Computed values

Ca2Bi2AlBO8 (space group Cm) by r2SCAN-L (remark: doubtful) => mh* (harmonic average over directions) 3.040 m_e
B4N3P (space group #6) by DFT (r2SCAN) => mh* (harmonic average over directions) 0.299 m_e
Bi2LuO4F (space group C2/m) by DFT (PBEsol) => mh* (harmonic average over directions) 1.018 m_e
Ag3CuCl4 (space group #121) by DFT (r2SCAN) => mh* (harmonic average over directions) 1.637 m_e